Simulation summary

Formula; Symmetry; Case; Theory; Remark; Result
diffusion of subsurface H toward the Al/Ru-terminated RuAl(110) surface; -; the weakest-bound atom of a 10.5 H atoms/nm² adlayer (8 per cell), others kept on the surface, from its most stable site 2.15–4.3 Å deep to its most stable site within 2.15 Å below the surface, tunnelling neglected; BEEF-vdW + harmonic transition-state theory on rescaled rev-vdW-DF2 geometries and vibrations; not checked against measurements; "log10 of the rate constant in s⁻¹ (200 °C) 11.7; log10 of the rate constant in s⁻¹ (300 °C) 11.9; log10 of the rate constant in s⁻¹ (400 °C) 12.2"
surface reaction CH3CH(CH3)OH_ads → CH3CH(CH3)O_ads + H_ads on Ir(111) with 7.8 × 10¹⁴ cm⁻² of preadsorbed CO; -; lateral cell area: 1.03 nm²; harmonic transition-state theory on rev-vdW-DF2; "this method missed its lab check on clean surfaces' barriers; the layer rearranges into a higher form than its reference, and a lower one may exist; may be too fast, as any rise to the separated fragments isn't counted"; "log10 of the forward rate constant in s⁻¹ (200 °C) 6.1; log10 of the forward rate constant in s⁻¹ (300 °C) 7.2; log10 of the forward rate constant in s⁻¹ (400 °C) 8.0"
gas-phase dissociative ionization e⁻ + CoCp(thf) → CoCp + THF⁺ + 2 e⁻; -; thf: tetrahydrofuran; B2GP-PLYP-D3(BJ)//ωB97X-D3(BJ); not checked against measurements; thermochemical threshold energy at 0 K 10.50 eV
amorphous In-Zn oxide (In:Zn = 5:1); -; "In atom (bonded to 5 O; to 6 O without the defect; 2.26 Å from the defect) at an O vacancy (charge +2; the missing O was bonded to 3 In and 1 Zn; nearest metals Zn at 1.3 Å, In at 2.3 Å, In at 2.4 Å, In at 2.9 Å and Zn at 3.2 Å)"; r²SCAN; "not checked against measurements; a learned potential made the glass; includes a lasting rearrangement of the glass; without the cell's charged background, about 0.2 eV higher per unit of positive charge; with the core hole its sign may differ"; "initial-state In 1s binding-energy shift (relative to its element's mean in the defect-free film) -0.42 eV; initial-state In 1s binding-energy shift (relative to the same atom without the defect) 0.10 eV"
gaseous WHCl5; -; name: pentachlorohydridotungsten; binary-encounter-Bethe (BEB) theory on G0W0 levels//ωB97X-D3(BJ); not checked against measurements; "total electron-impact ionization cross section at 12 eV 0.386 Å²; total electron-impact ionization cross section at 15 eV 3.11 Å²; total electron-impact ionization cross section at 20 eV 8.87 Å²; total electron-impact ionization cross section at 30 eV 16.1 Å²; total electron-impact ionization cross section at 50 eV 21.6 Å²; total electron-impact ionization cross section at 70 eV 22.4 Å²"
InP; -; Si–vacancy defect pair (Si_{In}–V_{In}), charge -1, spin 1/2, about C1 symmetry, nucleus: P with 3 In at 2.55 to 2.56 Å, with the most spin; PBEsol on HSE06 geometries; -; net spin on the atom (in its Voronoi cell) 0.561 electrons
alpha-Al2O3; -; Hf–vacancy defect pair (Hf_{Al}–V_{Al}), minimum-energy configuration at every charge state; r²SCAN; not checked against measurements; relaxation volume (charge 0) 12.2 Å³
hydroxylated monoclinic HfO2(-111), with 2.3 terminal OH, 2.3 bridging OH and 2.3 H2O per nm²; -; recoil ejection of H from the surface, kick along the outward normal to the H atom, which has 1 H-O bond to the surface and is outermost, 1.31 nm² cell at 0 K; RPBE on r2SCAN geometries; not checked against measurements; frozen-atom removal energy (to take neutral H far away with every atom frozen) 4.88 eV
loss of H⁺ from [Ru(C2H7NO)(H2O)4]²⁺ with uptake of H2O, giving [Ru(C2H7NO)(OH)(H2O)4]⁺ in aqueous solution; -; ligand, in any protonation state: ethanolamine; PBE0-D3(BJ)/SMD//B3LYP-D4 with no outer waters and a literature proton hydration energy; "the same calculation in ωB97M-V/SMD missed its lab check; the method's mean absolute error on like measurements is 4.1 log units"; pKa at 25 °C 12.2
β-Si3N4; P63/m; B on Si's site next to C on Si's site, net spin 1 μB at charge -2 and 0 μB at charge -3; HSE06; "the pair isn't bound at some charges; such values missed their lab check"; "relaxation energy (charge -2, from the geometry of charge -3) 2.63 eV; relaxation energy (charge -3, from the geometry of charge -2) 1.83 eV"
cubic AlSb; F-43m; aluminum recoil atom, 9.95 eV transferred to an atom coordinated to 4 Sb, single event, 144 atoms per cell, 0 K, initial momentum along [0.27 -0.77 1], 48° off the direction to a bonded atom, Al lying 4.2 Å downrange at a lateral offset of 1.1 Å; r2SCAN molecular dynamics; -; "distance of the struck atom from its site (at 405.86 fs) 4.59 Å; distance of the struck atom from its site (at 610.39 fs) 4.92 Å"
cubic CdSe; F-43m; [111] tensile deformation with full transverse and shear relaxation; r²SCAN; -; "transverse strain (along [1-10], at 1% tensile strain) -0.3 %; transverse strain (along [1-10], at 2.5% tensile strain) -0.8 %; transverse strain (along [1-10], at 5% tensile strain) -1.5 %; transverse strain (along [1-10], at 7.5% tensile strain) -2.1 %; transverse strain (along [1-10], at 10% tensile strain) -2.7 %; transverse strain (along [1-10], at 12.5% tensile strain) -3.2 %"
transition state of the gas-phase protolysis SiH(N(CH3)2)3 + HCOOH → SiH(N(CH3)2)2(OCHO) + HN(CH3)2; -; on the singlet potential energy surface; ωB97X-D3(BJ); -; "magnitude of the imaginary frequency 76 cm-1; total Hirshfeld charge on the first reactant's atoms 0.34 e"
amorphous In-Zn oxide (In:Zn = 1:5); -; "O atom (bonded to 1 In and 3 Zn; 3.33 Å from the defect) at an O vacancy (charge +2; the missing O was bonded to 4 Zn; nearest metals Zn at 2.1 Å, Zn at 2.4 Å, Zn at 2.5 Å, Zn at 3.1 Å and Zn at 3.2 Å)"; r²SCAN; "not checked against measurements; a learned potential made the glass; includes a lasting rearrangement of the glass; without the cell's charged background, about 0.2 eV higher per unit of positive charge; with the core hole its sign may differ"; "initial-state O 1s binding-energy shift (relative to its element's mean in the defect-free film) -0.06 eV; initial-state O 1s binding-energy shift (relative to the same atom without the defect) 0.25 eV"
interstitial H near the HfSiO4/Si(001) interface; -; 0.2 Å into a-HfSiO4 from interface 2, where HfSiO4 meets the lower (001) face of Si, +1 charge: 1 O neighbour(s), -1 charge: 1 Si neighbour(s); HISS; "one site in one model; its depth differs with its charge; the same calculation in HSE06 missed its lab check"; effective correlation energy U (charge 0) 0.34 eV
amorphous In-Ga-Zn oxide (In:Ga:Zn = 2:1:3); -; O atom (bonded to 1 Ga and 3 Zn at 1.84 to 2.20 Å), defect-free, quenched sample 5; HSE06 on r2SCAN geometries; "such values missed their lab check; a learned potential made the glass; the sign means little, as η is near 1"; quadrupole coupling C_Q of ¹⁷O 1.92 MHz
AlF3 (amorphous); -; ligand transfer F* + Sn(acac)2 → acac* + SnF(acac), which hands acac to a top Al atom (originally bonded to 5 F), A = 1.39 nm² per surface cell; RPBE//r2SCAN+rVV10; "not checked against measurements; one site of one small amorphous model"; "energy of the most strongly bound state found (relative to the separated reactants) -1.32 eV; reaction energy (from the most strongly bound state found to the separated products) 0.95 eV"
a-InGaZnO (In:Ga:Zn = 2:3:1); -; "O atom (bonded to 1 In and 2 Ga; 2.86 Å from the defect) at an O vacancy with one H 3.4 Å away (charge -1; as H on metal; the missing O was bonded to 2 In, 1 Ga and 1 Zn; the metals nearest to the vacant site are In at 1.5 Å, In at 1.8 Å, In at 2.6 Å, In at 2.8 Å and Ga at 3.4 Å)"; r²SCAN; "not checked against measurements; a learned potential made the glass; metals trap two of the electrons, and in HSE06 such forms are almost never as stable as charge +1; without the cell's charged background, about 0.2 eV higher per unit of positive charge; with the core hole its sign may differ"; "initial-state O 1s binding-energy shift (relative to its element's mean in the defect-free film) 0.01 eV; initial-state O 1s binding-energy shift (relative to the same atom without the defect) -0.53 eV"
(V_O + N) near the interface of Al0.25Ga0.75N(0001) with overlying Al2O3; -; interface 2, Al0.25Ga0.75N (000-1) (N face)/amorphous Al2O3, d = 1.1 Å into the Al2O3; HISS; "one site in one model; the defect moves or rebonds away from this site; not checked against measurements"; "passivation reaction energy (negative if exothermic) exchanging atoms with N2 molecules (Fermi level at mid-gap of Al0.25Ga0.75N) -1.43 eV; passivation reaction energy (negative if exothermic) from NH3, releasing 3/2 H2 (Fermi level at mid-gap of Al0.25Ga0.75N) -0.20 eV"
gas-phase ion-pair formation e⁻ + Te(NH2)(NEt2) → Te(NH2)⁻ + NEt2⁺ (rearranged) + e⁻; -; -; ωB97M-V//ωB97X-D3(BJ); not checked against measurements; thermochemical threshold energy at 0 K 5.33 eV
the reaction SiH2I2* → SiHI2* + H* on Ni/Si-terminated NiSi(111) precovered with 2.6 PF3 per nm²; -; 1.16 nm² cell; optB88-vdW//rev-vdW-DF2; "not checked against measurements; it may split as it lands; an adsorbed state may be short-lived"; reaction energy (each species adsorbed separately) -1.38 eV
Ga2O3 in the amorphous state; -; "Ga atom (bonded to 5 O; to 4 O without the defect; 2.60 Å from the defect) at interstitial H (charge -1; as a hydroxyl; nearest metals Ga at 2.4 Å, Ga at 2.5 Å, Ga at 2.6 Å, Ga at 2.6 Å and Ga at 2.9 Å)"; r²SCAN; "not checked against measurements; a learned potential made the glass; metals trap two of the electrons; includes a lasting rearrangement of the glass; without the cell's charged background, about 0.2 eV higher per unit of positive charge; with the core hole its sign may differ"; "initial-state Ga 1s binding-energy shift (relative to its element's mean in the defect-free film) -0.01 eV; initial-state Ga 1s binding-energy shift (relative to the same atom without the defect) -0.40 eV"
low-density a-InGaZnO4 (5.53 g/cm³) with interstitial O; -; site hosting a peroxo group at defect charge 0, one O having Zn and In neighbors at 1.96 and 2.13 Å respectively, its partner three In at 2.18, 2.24 and 2.33 Å; r²SCAN; "a learned potential made the glass; not checked against measurements, and a related check on crystals missed; the RPA puts such levels lower in energy; one site in one model; includes a lasting rearrangement of the glass"; transition level below conduction band (0/-2) 0.75 eV
amorphous In-Ga-Zn oxide (In:Ga:Zn = 3:1:2); -; "Zn atom (neighbours O at 1.95, 2.02, 2.03 and 2.04 Å; nearest metal Zn at 3.08 Å; 2.2 Å from the defect) at an O vacancy (charge +2; the missing O was bonded to 2 In and 1 Zn; nearest metals Zn at 2.2 Å, In at 2.6 Å, In at 2.6 Å, Zn at 2.9 Å and In at 3.1 Å)"; LAK on r2SCAN geometries; "such values missed their lab check; a learned potential made the glass"; "quadrupole coupling C_Q of ⁶⁷Zn 14.4 MHz; field-gradient asymmetry η 0.24"
Si–O bond-breaking reaction of the HF2⁻ anion with the aluminum silicate cluster SiF3-OAl(OH)2(H2O) in water; -; 3 added explicit waters, c(etchant) = 1 mol/L, along the associative path; ωB97M-V/SMD//B3LYP-D4; "this method missed its lab check; another path, with a much lower barrier, may be taken instead; the metal has fewer neighbors than in many solids, so may react far more easily than its film; the metal may hold too few waters; forms with a further bridge, which can be much lower, were left out"; "Gibbs energy barrier at 25 °C (largest rise from the reactants or any minimum reached first) 44.9 kJ/mol; log10 of the Eyring rate per bond in s⁻¹ (25 °C, 1 mol/L of etchant) 4.9"
cubic AsB; F-43m; As–vacancy defect pair (As_{B}–V_{B}), charge -1, atom: As with 4 As at 2.37 to 2.40 Å, part of the defect; r2SCAN ΔSCF; "such values missed their lab check; one k-point can split like atoms by about 0.3 eV; less sure, as charge may have moved towards the hole"; "core-level As 3d binding-energy shift (relative to the perfect crystal) 0.04 eV; final-state (screening) part of the As 3d shift (relative to the perfect crystal) -0.43 eV"
aqueous cleavage of the Si-Sb bond of SiH2(OH)-SbH2 (a cluster model of antimony-doped silicon) by water (helped by NH3); -; 3 added explicit waters, c(etchant) = 1 mol/L, along the associative path; LC-ωPBE-D3(BJ)/SMD//B3LYP-D4; this method missed its lab check; "Gibbs energy of the reactant complex relative to the separated reactants (25 °C) 14.1 kJ/mol; Gibbs energy of the first transition state relative to the separated reactants (Si-O forms and H transfer, 25 °C) 42.8 kJ/mol; Gibbs energy of the first intermediate relative to the separated reactants (adduct, 25 °C) 36.6 kJ/mol; Gibbs energy of the second transition state relative to the separated reactants (Si-Sb breaks, 25 °C) 56.4 kJ/mol; Gibbs energy of the second intermediate relative to the separated reactants (with the bond broken and a new group on the center, 25 °C) -3.0 kJ/mol; Gibbs energy of the third transition state relative to the separated reactants (H transfer, 25 °C) 20.3 kJ/mol"
AlN; -; Ca substitutional on Al, charge 0, spin 1/2, about Cs symmetry, nucleus: Al with 4 N at 1.88 to 1.90 Å, 3.27 Å from the atom with the most spin; DD-PBE0 on HSE06 geometries; the isotropic part lacks core polarization; "isotropic ²⁷Al hyperfine coupling a 0.54 MHz; axial ²⁷Al hyperfine coupling b (A∥ = a + 2b) 0.69 MHz"
V_O with 2 added H near the a-HfO2/a-Al2O3 interface; -; 0.1 Å into the a-Al2O3 from interface 1; HSE06; "one site in one model; the passivant doesn't stay bonded at the defect; this method missed its lab check"; isotropic Hf-177 hyperfine coupling of the atom with the most spin (charge state +3) 279.8 MHz
polar orthorhombic (Pca21) HfO2 with Ti on 12.5% of the cation sites; -; (111) film at +2% biaxial strain, one quasi-random Hf28Ti4O64 cell, lowest unconstrained path found for polarization reversal in 32 formula units; r²SCAN; "not checked against measurements; the saddle is unconfirmed"; switching barrier 6.8 meV per formula unit
N adatom on clean m-ZrO2(001); -; at an adsorbate coverage of 0.93 per square nanometre; HSE06-D3//r2SCAN+rVV10; "not checked against measurements; distant slab atoms move, so it may depend on the cell's size; the surface is metastable, as it has a lower form; a bond of the surface opens"; "adsorption energy (negative if bound) -2.37 eV; adsorption energy (against half a free N2 molecule) 2.53 eV"
Mn at the (20-21)[1-210] symmetric tilt grain boundary in hcp Ru; -; substituting for Ru, 4.18 solute atoms per nm²; PBEsol + Landauer transport; "the same calculation in r2SCAN missed its lab check on pure metals' clean boundaries; what a magnetic solute adds depends strongly on the functional; may not be converged"; "specific resistance of one spin channel alone (spin up) 1.22 fΩ m²; specific resistance of one spin channel alone (spin down) 1.21 fΩ m²"